crystal, symmetry, theory, result
rhombohedral InGaSe₂, R3m, r2SCAN+rVV10, density-of-states mass of the electrons 0.13 mₑ; electron mass in the lightest direction 0.13 mₑ; electron mass in the heaviest direction 0.14 mₑ; electrons' distance to the next band at their edge 1.86 eV; density-of-states mass of the holes 0.71 mₑ; hole mass in the lightest direction 0.13 mₑ
ZrRhBi, F-43m, r2SCAN+rVV10, density-of-states mass of the electrons 3.65 mₑ; electron mass in the lightest direction 1.29 mₑ; electron mass in the heaviest direction 1.29 mₑ; electrons' distance to the next band at their edge 0.38 eV; density-of-states mass of the holes 1.61 mₑ; hole mass in the lightest direction 0.53 mₑ
cubic Ac₂MgGeO₆, Fm3̄m, r²SCAN, density-of-states mass of the electrons 0.74 mₑ; electron mass in the lightest direction 0.47 mₑ; electron mass in the heaviest direction 0.47 mₑ; electrons' distance to the next band at their edge 0.00 eV; density-of-states mass of the holes 12.53 mₑ; hole mass in the lightest direction 1.89 mₑ
tetragonal LiMnAs, P4/nmm, r2SCAN+rVV10, density-of-states mass of the electrons 1.23 mₑ; electron mass in the lightest direction 0.61 mₑ; electron mass in the heaviest direction 0.82 mₑ; electrons' distance to the next band at their edge 0.00 eV; density-of-states mass of the holes 2.25 mₑ; hole mass in the lightest direction 0.65 mₑ
monoclinic zinc phosphorus trisulfide, C2/m, r2SCAN+D4, "density-of-states mass of the electrons 0.38 mₑ; electrons' least distance to the next band, among the states near their edge 1.15 eV; electron mass in the lightest direction 0.26 mₑ; electron mass in the heaviest direction 0.89 mₑ; electrons' distance to the next band at their edge 1.26 eV; density-of-states mass of the holes 1.74 mₑ"
orthorhombic Rb₃AuSn₄, Pmmn, r²SCAN, density-of-states mass of the electrons 0.829 mₑ; electron mass in the lightest direction 0.34 mₑ; electron mass in the heaviest direction 1.22 mₑ; electrons' distance to the next band at their edge 0.00 eV; density-of-states mass of the holes 1.963 mₑ; hole mass in the lightest direction 0.193 mₑ
K2ZrO3, C2/m, r²SCAN, density-of-states mass of the electrons 1.21 mₑ; electron mass in the lightest direction 0.87 mₑ; electron mass in the heaviest direction 1.42 mₑ; electrons' distance to the next band at their edge 0.55 eV; density-of-states mass of the holes 2.38 mₑ; hole mass in the lightest direction 1.58 mₑ
rhombohedral rubidium dichloroiodide, R3̄m, r2SCAN+rVV10, density-of-states mass of the electrons 2.15 mₑ; electron mass in the lightest direction 0.57 mₑ; electron mass in the heaviest direction 2.54 mₑ; electrons' distance to the next band at their edge 3.68 eV; density-of-states mass of the holes 3.49 mₑ; hole mass in the lightest direction 0.83 mₑ